- cesium chromium oxide CsCrO2 (No. 33): r2SCAN+U maximum local magnetic moment 2.37 μ_B, volume magnetization μ_0M 0.47 T, energetic preference for ferromagnetism over the lowest-lying alternative ordering 13 meV per magnetic atom